Simulation summary

DFT-r2SCAN gives an O atom (bonded to 1 In, 1 Ga and 2 Zn; 3.36 Å from the defect) at an O vacancy holding two H (charge +2; as one H on metal and a hydroxyl; the missing O was bonded to 1 Ga and 2 Zn; nearest metals Ga at 1.8 Å, Zn at 2.5 Å, Zn at 2.8 Å, In at 3.1 Å and Ga at 3.7 Å) in InGaZnO4 (amorphous, low density, 4.75 g/cm³) (remark: not checked against measurements; a learned potential made the glass; without the cell's charged background, about 0.2 eV higher per unit of positive charge; with the core hole its sign may differ) an O 1s binding energy shift in the initial-state approximation, relative to the O mean in the pristine film of 0.27 eV and an initial-state contribution to the O 1s binding energy shift, referenced to the same atom with no defect present of 0.07 eV.